| Formula | System | Method | Remark | Electron barrier (interface that the polarization points away from) [eV] | Electron barrier (interface that the polarization points toward) [eV] | Hole barrier (interface that the polarization points away from) [eV] | Hole barrier (interface that the polarization points toward) [eV] |
|---|---|---|---|---|---|---|---|
| a shorted capacitor of wurtzite Al0.67Sc0.33N (0001) between Pt(111) electrodes | 8 cation planes thick, ordered alloy with zigzag chains of the rarer cation, fcc Pt strained to fit the film, abrupt single-domain model, with 1 N removed and 1 O added for each outermost cation at its top interface, polarized away from the top interface | TASK on r²SCAN+rVV10 geometries | the same calculation in HSE06 missed its lab check | 2.27 | 2.70 | 1.76 | 1.33 |
| wurtzite-phase Al$_{0.86}$B$_{0.14}$N (0001) layer between two grounded Ta-terminated TaN (111) contacts | 8-cation-layer film, minority cations ordered in zigzag chains, rocksalt TaN electrodes strained to the film lattice, monodomain | PBEsol with a finer k-mesh on r²SCAN+rVV10 geometries | the same calculation in HSE06 missed its lab check; an interface reacted | 1.82 | 1.91 | 2.60 | 2.52 |
| wurtzite-phase Al$_{0.86}$Sc$_{0.14}$N (0001) layer between two grounded Nb-terminated NbN (111) contacts | idealized single-domain stack with sharp interfaces, film of 8 cation planes with minority cations ordered in zigzag chains, its in-plane lattice imposed on NbN (NaCl prototype) | RPBE on r²SCAN+rVV10 geometries | the same calculation in HSE06 missed its lab check | 0.97 | 1.91 | 2.62 | 1.68 |
| a shorted capacitor of tetragonal (P4mm) PbTiO3 (001) on SrO-ended SrRuO3(001) and under Pt(001) | 17 cation planes thick, ending in TiO2, cubic perovskite SrRuO3 and fcc Pt strained to fit the film, abrupt single-domain model, polarized away from the top interface, reached by spontaneous reversal from the opposite polarity | spin-polarized r²SCAN+rVV10 on geometries relaxed without spin | the same calculation in HSE06 missed its lab check; carriers spilled into the film in r2SCAN+rVV10, so barriers and fields reflect a pinned band edge, not the interface | 0.74 | -0.32 | 1.25 | 2.31 |